Simulation summary

Task: estimate the r²SCAN+rVV10 result for a Ru atom (bonded to 4 O) of intact adsorbed RuO4 on fluorine-terminated m-HfO2(001) with a bridging F density of 7.6 nm⁻² (adsorbate coverage of 0.95 per nm²) (remark: one of several forms of this termination; the surface is metastable, as it has a lower form).
Answer: smallest bonded Ru–O distance 1.67 angstrom, maximum Ru–O bond length 1.71 angstrom and height z (z = 0 at the top heavy atom of the adsorbate-free surface) 2.3 angstrom